First-principles data

At the SG4 level, the Ir₃Pt(110) surface (space group P4/mmm) (slab thickness = 3.8 Å) (remark: doubtful: it includes the strain energy of another functional's geometry) shows a surface energy per unit area of 3.09 J/m^2.